DFT results

[transition-state theory on r²SCAN+rVV10] amorphous SiO2 film surface with an areal OH density of 4.1/nm², bis(ethylcyclopentadienyl)ruthenium adsorbed on a full inhibitor layer of acetic acid (bound by AcOH + OH* → C2H3O2* + H2O; 3.4 per nm²), less one molecule per cell,, 1.45 nm² of surface per supercell (remark: not checked against measurements; one patch of a glass that a learned potential made; the slab has a lower form; with estimated vibrations): Arrhenius E_des for intact molecular desorption at 250 °C = 0.64 eV, log10 A (s⁻¹), molecular desorption, 250 °C = 18.2, log10 k_des (k_des in s⁻¹) for desorption of the intact molecule at 150 °C = 10.6, log10 k_des (k_des in s⁻¹) for desorption of the intact molecule at 250 °C = 12.0, log10 k_des (k_des in s⁻¹) for desorption of the intact molecule at 350 °C = 13.0